First-principles data

formula & symmetry & system & functional & remark & result \\
\hline
B12AsP & R3m, no. 160 & boron-site carbon (site 1 of 4), 1 in every 48 substituted & AM05 & doubtful: it includes the strain energy of another functional's geometry & substitution energy 2.84 eV \\
(11-20)-oriented NiAuSn2 surface & P-3m1, no. 164 & t_film = 10.4 Å & rSCAN & doubtful: it includes the strain energy of another functional's geometry & E_surf 0.96 J m-2 \\